Calculated properties

Compound  Method  In-C distance to the leaving ligand in the reactant [Å]  Total Wiberg-Mayer bond order to the leaving ligand  Relaxed force constant of the bond that breaks [N/m]  Bader charge on the leaving ligand in the reactant [e]  Electronic dissociation energy to unrelaxed fragments [kJ/mol]
gas-phase reaction InEtCl2 → InCl2 + Et  PBE0-D3(BJ)  2.145  0.86  188  -0.23  274
the gas-phase reaction InMe2(NH2) → InMe(NH2) + Me  PBE0-D3(BJ)  2.149  0.86  194  -0.38  307